cubic Ni [Fm-3m], unsupported 0.52-nm-thick nanosheet with (100) faces, made, 3 atomic layers, 300 K, current along [001] by PBEsol (remark: not checked against measurements) -> ballistic-limit G/W 11.9 G₀/nm, Sharvin conductance per unit cross section G$_{Sh}$/A 1.77 ×10¹⁵ S/m², per-area ballistic conductance ratio (G/A)/(G/A)_bulk 0.912, electrical conductivity normalized to the bulk value for the same constant relaxation time 0.964, ratio of majority-spin to total ballistic conductance 31 %
cubic TaN [Fm-3m], unsupported 0.64-nm-thick nanosheet with (111) faces, made, 5 atomic layers, both faces Ta-terminated, 300 K, current along [1-21] by PBEsol on rescaled r2SCAN geometries (remark: not checked against measurements) -> ballistic-limit G/W 6.07 G₀/nm, Sharvin conductance per unit cross section G$_{Sh}$/A 0.745 ×10¹⁵ S/m², per-area ballistic conductance ratio (G/A)/(G/A)_bulk 0.444, electrical conductivity normalized to the bulk value for the same constant relaxation time 0.203